DFT results

We ran DFT (r2SCAN) on Sn$_{2}$AuNi in Pmmn and found that its near-Fermi-level density of states (DOS, window half-width ≈ 0.2 eV) is 0.411 states/eV per atom.
When a Mn$_{Ni}$ center (14-fold site) in Al$_{4}$Ni$_{5}$Sc in P4/mmm (1-in-20 replacement) is calculated with rev-vdW-DF2 (remark: doubtful: it includes the strain energy of another functional's geometry), the substitution energy is 0.9 eV.
When the (010) surface plane of CrV in Cmmm (10.4 Å thin film) is calculated with r2SCAN+rVV10 (remark: doubtful: it includes the strain energy of another functional's geometry), the surface energy σ is 3.3 J m⁻².
When Ru$_{3}$OsTa$_{4}$ in C2 is calculated with PET-MAD-S 1.6 (machine-learned potential), the polycrystalline transverse sound velocity is 2.439 km s⁻¹ and the Debye temperature derived from elastic moduli is 322.7 K.